MgCoNi (Cmcm) was studied in r2SCAN, where its enthalpy of formation equals -0.06 eV atom⁻¹.
Within PBE, LuPd₂Zn (Fm-3m) is found to have an enthalpy of formation of -0.74 eV atom⁻¹.
Within r2SCAN, RbLiSiF₆ (F-43m) is found to have an enthalpy of formation of -3.33 eV atom⁻¹.
Within r2SCAN+U, VIBr (I41md) is found to have an enthalpy of formation of -0.97 eV atom⁻¹.